Simulation summary

[rev-vdW-DF2] otherwise H-terminated Si(001)-2×1, band of the antisymmetric deformation of GeH3 bonded to Ge (mixed with the antisymmetric deformation of GeH3 bonded to Si; 3 modes per cell) at the reacting site after the step Ge2H6(g) → GeH3* + GeH3* (at neighbouring atoms of two dimers in one row (bare Si and bare Ge)), computational cell 2.4 nm² in area (remark: not checked against measurements; the product may have lower forms): integrated IR absorption intensity per cell, polarised along the surface normal = 2.6 km/mol